First-principles data

DFT (PBEsol) predicts that Sn_6 supported on the 0.5 ML (2×1) phase of O chemisorbed in the threefold hollows of Mo(110) (most stable configuration found, no reaction with the surface) (remark: the same calculation in r2SCAN+rVV10 missed its lab check; a larger cell may hold a lower, longer shape; rests on an intact structure that is metastable against reacting with the surface) has an energy released per atom when isolated adatoms aggregate into the cluster (positive if exothermic) of -0.01 eV, a dissociation energy for loss of one atom as an isolated adatom of 0.02 eV, a reaction energy for dissociation into adsorbed fragments of 4 and 2 atoms of 0.27 eV and a reaction energy for dissociation into adsorbed fragments of 3 and 3 atoms of -0.07 eV.

r2SCAN+rVV10 gives Sb_4 supported on the 0.5 ML (2×1) phase of O chemisorbed in the threefold hollows of W(110) (most stable configuration found, no reaction with the surface) (remark: this method missed its lab check; a larger cell may hold a lower, longer shape; the flat form isn't level) an energy released per atom when isolated adatoms aggregate into the cluster (positive if exothermic) of -0.35 eV, a dissociation energy for loss of one atom as an isolated adatom of -1.23 eV, an E_bind per atom, free-atom reference (positive = stable) of 3.09 eV and a reaction energy for dissociation into adsorbed fragments of 2 and 2 atoms of -1.17 eV.

rev-vdW-DF2 gives Rh_3 on unpassivated Si(100) p(2×2) (buckled-dimer reconstruction) (most stable structure found, including reactions with the surface) (remark: the same calculation in r2SCAN+rVV10 missed its lab check; an atom lies within the surface; the lowest form lies wholly beneath the top layer; it reacts with the surface, and a lower structure may well be missing) an energy released per atom when isolated adatoms aggregate into the cluster (positive if exothermic) of 0.92 eV and an excess energy per atom relative to the bulk metal of -0.39 eV.

RPBE predicts that 5-atom In cluster on the Rh(111) surface (most stable configuration found, no reaction with the surface) (remark: the same calculation in r2SCAN+rVV10 missed its lab check; the program warned about an electronic state) has an energy released per atom when isolated adatoms aggregate into the cluster (positive if exothermic) of 0.02 eV, a dissociation energy for loss of one atom as an isolated adatom of 0.03 eV, an E_bind per atom, free-atom reference (positive = stable) of 2.89 eV and a reaction energy for dissociation into adsorbed fragments of 3 and 2 atoms of 0.06 eV.

DFT (PBEsol) gives a 3-atom Pt cluster on monolayer MoSe2 (lowest form found, unreacted with the surface) (remark: the same calculation in r2SCAN+rVV10 missed its lab check) an energy released per atom when isolated adatoms aggregate into the cluster (positive if exothermic) of 0.49 eV, a dissociation energy for loss of one atom as an isolated adatom of 1.37 eV and an excess energy per atom relative to the bulk metal of 2.49 eV.

RPBE predicts that the clean TiC(100) surface with an adsorbed Pt_2 cluster (most stable configuration found, no reaction with the surface) (remark: the same calculation in r2SCAN+rVV10 missed its lab check) has an energy released per atom when isolated adatoms aggregate into the cluster (positive if exothermic) of 0.22 eV, a dissociation energy for loss of one atom as an isolated adatom of 0.43 eV, an excess energy per atom relative to the bulk metal of 0.68 eV and an E_bind per atom, free-atom reference (positive = stable) of 4.15 eV.

r2SCAN+rVV10 gives a 2-atom Re cluster on bare β-Mo2N(001) (most stable configuration found, no reaction with the surface) (remark: this method missed its lab check; rests on an intact structure that is metastable against reacting with the surface; the slab's magnetism may be an artefact) an energy released per atom when isolated adatoms aggregate into the cluster (positive if exothermic) of 0.33 eV, a dissociation energy for loss of one atom as an isolated adatom of 0.66 eV, an excess energy per atom relative to the bulk metal of 2.51 eV and an E_bind per atom, free-atom reference (positive = stable) of 5.45 eV.

r2SCAN+rVV10 predicts that the clean RuAl(110) surface with an adsorbed Rh_6 cluster (most stable configuration found, no reaction with the surface) (remark: this method missed its lab check; a larger cell may hold a lower, longer shape; the program warned about an electronic state; the slab's magnetism may be an artefact) has an energy released per atom when isolated adatoms aggregate into the cluster (positive if exothermic) of 0.36 eV and a dissociation energy for loss of one atom as an isolated adatom of 0.78 eV.